Computed values

compound  space group  method  result
C$_3$H$_3$S$_2$I  P$\bar{1}$  r2SCAN+D4  density 2.41 g/cm³
TiUO$_4$  C2/c  DFT-r2SCAN  mean voltage with Li down to 0.05 V 0.38 V; capacity for Li down to 0.05 V 587 mAh/g; change of volume with Li down to 0.05 V 75 %